Simulation summary

Cu (111), bare, reaction Ta(NtBu)(NMe2)3 → C10H26N4Ta* + H* (by C-H scission; Ta(NtBu)(NMe2)3 = (tert-butylimido)tris(dimethylamido)tantalum) at a full inhibitor layer of aniline (bound by aniline → C6H6N* + ½ H2; 5.4 per nm²), less one molecule per cell,, cell footprint 1.48 nm² by r2SCAN+rVV10 => Bader partial charge on the reacting Cu atom in the transition-state structure 0.03 e, Bader partial charge on the reacting C atom in the transition-state structure 0.57 e, Bader partial charge on the reacting H atom in the transition-state structure -0.20 e